First-principles data

- Ni in Al at 500 K: r²SCAN free energy of solute segregation to grain boundaries -0.632 eV, E_seg,min -0.988 eV, volume misfit of the solute atom -9.049 Å³
- palladium in hexagonal close-packed cobalt at 800 K: r²SCAN free energy of solute segregation to grain boundaries -0.184 eV, E_seg,min -0.301 eV, volume misfit of the solute atom 5.180 Å³